Task: estimate the harmonic transition-state theory on optB88-vdW//rev-vdW-DF2 result for the conversion of adsorbed CH3C(N)NCHO and adsorbed oxygen into adsorbed CH3C(N)NCO and adsorbed OH on Cu(111) (remark: the same calculation in rev-vdW-DF2 missed its lab check on barriers).
Answer: log10 of the forward rate constant in s⁻¹ (200 °C, per site at unit coverages) -0.2, log10 of the forward rate constant in s⁻¹ (300 °C, per site at unit coverages) 2.1, log10 of the forward rate constant in s⁻¹ (400 °C, per site at unit coverages) 3.8 and log10 of the backward rate constant in s⁻¹ (300 °C, per site at unit coverages) -0.4

Q: What does PBEsol ΔSCF on r2SCAN+rVV10 geometries give for an I atom (bonded to Ti of the surface; one of 2 alike) of intact adsorbed SiH2I2 on clean (100) surface of TiN (coverage 0.86 per nm²) (remark: not checked against measurements; partly dissociated, with a bond stretched by over 18%)?
A: The core-level I 3d5/2 binding-energy shift (relative to I bonded to Si in gaseous SiH2I2, after adding the adsorbate-free surface's work function) is -4.37 eV.

Q: What does HSE06 hybrid DFT give for a hydrogen–hydrogen defect pair (H_i–H_i) in magnesium oxide (MgO) (space group Fm-3m, no. 225) (charge +1, spin 1/2, about D2h symmetry, nucleus: Mg with 6 O at 2.06 to 2.14 Å and 1 H at 2.31 Å, 2.14 Å from the atom with the most spin, mean of 4 alike) (remark: this charge is never the stable one; the isotropic part lacks core polarization)?
A: The isotropic ²⁵Mg hyperfine coupling a is 0.98 MHz and the axial ²⁵Mg hyperfine coupling b (A∥ = a + 2b) is -0.15 MHz.

Task: estimate the LAK on r2SCAN geometries result for an In atom (bonded to 5 O; 3.22 Å from the defect) at interstitial H (charge -1; as H on metal; nearest metals Zn at 1.6 Å, In at 1.8 Å, In at 3.2 Å, In at 3.4 Å and Ga at 3.5 Å) in amorphous In-Ga-Zn oxide (In:Ga:Zn = 2:1:1) (remark: such values missed their lab check, which had only other elements; a learned potential made the glass; usually not the lowest form at this charge; includes a lasting rearrangement of the glass).
Answer: quadrupole coupling C_Q of ¹¹⁵In -214 MHz

Task: estimate the r2SCAN on r2SCAN+rVV10 geometries result for an O atom (in CHCl2HfO2; bonded to C and Hf; one of 2 alike) of the adsorbed product of the step O-HfCl3* + HCOOH → O-HfCl2(O2CH)* + HCl (earlier: HfCl4 binds at O-H and loses Cl as HCl) on (101) surface of α-cristobalite SiO2 with a single-silanol density of 4.9 nm⁻² (coverage 0.61 per nm²) (remark: the product may have lower forms).
Answer: Bader charge of O (ground state) -1.22 e, Bader charge of O (with the core hole, counting its charge) -0.69 e, adsorbate's gain of Bader electrons with the core hole (which overstates the charge transfer) 0.14 and range of the initial-state O 1s shifts over the like atoms (highest less lowest) 0.27 eV

Task: estimate the r2SCAN+rVV10 result for polar orthorhombic (Pca21) Hf0.5Zr0.5O2 with Gd on 6.25% of the cation sites, Ce on 3.12% of the cation sites and compensating vacancies on 1.56% of the O sites (stress-free, one quasi-random Zr15Hf14Gd2CeO63 cell, uniform polarization reversal with the polar and spacer layers swapping roles) (remark: this method missed its lab check; real films switch at far lower fields).
Answer: intrinsic coercive field from the path's steepest slope (forward) 10.1 MV/cm and intrinsic coercive field from the path's steepest slope (backward) 6.8 MV/cm

Q: What does rev-vdW-DF2 give for the elementary step Mo(CO)3* + * → Mo(CO)2* + CO* on Mo(321)?
A: The Mo-C distance in the transition state (breaking bond) is 3.01 Å, the magnitude of the transition state's imaginary frequency (rigid slab) is 48 cm-1, the net Bader charge on the adsorbate in the transition state is -3.06 e and the zero-point correction to the forward barrier is -0.01 eV.

Task: estimate the DFT (PBEsol) result for the band of the symmetric N-H stretch of hydrogen-bonded NH2 bonded to Hf and Si (one mode per cell) at the reacting site after the step N-H* + Hf(OMe)4 → N-Hf(OMe)3* + MeOH on β-Si3N4(0001) covered with NH2 (6.0 nm⁻²) and NH (6.0 nm⁻²) (1.5 nm² cell) (remark: not checked against measurements; the product may have lower forms).
Answer: infrared intensity (per cell, field normal to the surface) 4.6 km/mol